formula  system  method  remark  result
the aqueous reaction Si(OH)(CH3)(SiH3)2 + H2O → Si(OH)2(CH3)(SiH3) + SiH4  undissociated molecules at 1 mol/L in pure water, no explicit solvent  DLPNO-CCSD(T)/CBS//B3LYP-D4 plus ωB97M-V/SMD solvation  checked against only a few measurements  ΔrG(25 °C) -110.5 kJ mol⁻¹
a-InGaZnO (In:Ga:Zn = 3:1:2)  O atom (bonded to 2 Ga and 1 Zn; 3.19 Å from the defect) at an O vacancy (charge 0; the missing O was bonded to 2 In and 2 Zn; nearest metals Zn at 1.7 Å, In at 2.0 Å, Zn at 2.3 Å, In at 2.5 Å and In at 3.2 Å)  LAK on r²SCAN geometries  such values missed their lab check; a learned potential made the glass; it may ionize in a larger cell  ¹⁷O quadrupole coupling constant (C_Q) 5.02 MHz
MgCl2(10-14) surface  reaction Mg* + N2H4(g) → Mg(N2H4)* at a top Mg atom (originally bonded to 5 Cl), 1.56 nm² supercell  ωB97M-V//r²SCAN+rVV10  not checked against measurements  energy of reaction for ligand uptake -1.18 eV
fifth transition state in the aqueous oxidation of the Ga-As bond of GaCl2(H2O)-AsH2 (a cluster model of GaAs) by Br2  3 further explicit waters, etchant at 1 mol/L, multistep oxidation; at this point: H transfer  B3LYP-D4/C-PCM  -  Ga–As distance to the leaving group 2.553 Å; imaginary frequency magnitude 401 cm^-1
tetragonal P42/nmc Hf0.5Zr0.5O2 with Sr substituting 3.12% of the cation sites and charge-compensating vacancies on 1.56% of the O sites  lattice-matched to the polar phase's (001) plane under +1% biaxial strain, own minimum-energy orientation, cation disorder from a single Zr16Hf15SrO63 SQS  r²SCAN+rVV10  not checked against measurements; the tetragonal cell is distorted, and is tetragonal only on average  pseudocubic short-axis length 5.089 Å; second-longest pseudocubic lattice parameter 5.097 Å; max(apc, bpc, cpc) 5.314 Å
isolated B⁰–Mn⁰ atom pair  lowest potential curve found, separated-atom asymptote set to zero  scalar-relativistic CCSD(T)  not checked against measurements  interaction potential at an internuclear distance of 1.6 Å 0.042 eV
amorphous SiO2 with 4.1 OH per nm²  reaction Mo(cht)(CO)3 → Mo(cht)(CO)2* + CO (Mo(cht)(CO)3 = tricarbonyl(cycloheptatriene)molybdenum) at a full inhibitor layer of (dimethylamino)trimethylsilane (bound by SiMe3(NMe2) + H* → SiC3H9* + C2H7N; 2.8 per nm²), 1.45 nm² cell, gas at 10 Pa  transition-state theory on rev-vdW-DF2//r²SCAN+rVV10  not checked against measurements; a spectator ligand has slipped on or left its metal; from a constrained structure, not a true saddle; one patch of a glass that a learned potential made; the slab has a lower form; with estimated vibrations  log10 of the net turnover frequency in s⁻¹ at 150 °C, neglecting competing reactions -34.7; log10 of the net turnover frequency in s⁻¹ at 250 °C, neglecting competing reactions -28.3; log10 of the net turnover frequency in s⁻¹ at 350 °C, neglecting competing reactions -24.0
isolated Cl⁰–I⁰ atom pair  lowest potential curve found, separated-atom asymptote set to zero  scalar-relativistic r²SCAN  not checked against measurements  interaction potential at an internuclear distance of 0.6 Å 959.1 eV; interaction potential at an internuclear distance of 0.7 Å 575.8 eV; interaction potential at an internuclear distance of 0.8 Å 363.9 eV; interaction potential at an internuclear distance of 0.9 Å 242.3 eV; interaction potential at an internuclear distance of 1 Å 164.1 eV; interaction potential at an internuclear distance of 1.1 Å 111.9 eV